Simulation summary

| formula | space group | functional | result |
|---|---|---|---|
| C3H4LiN7O | P-1 | r²SCAN+rVV10 | electron effective mass along an axis tilted 11 degrees from [110] 1.7 m_e; electron effective mass at 18° from the a axis 2.3 m_e; electron effective mass along a direction 9° from the reciprocal axis c* 2.5 m_e |
| K3MnSc3Se8 | R-3m | r²SCAN+rVV10 | m_e* in the ab plane 0.66 m_e; electron effective mass along c 2.6 m_e |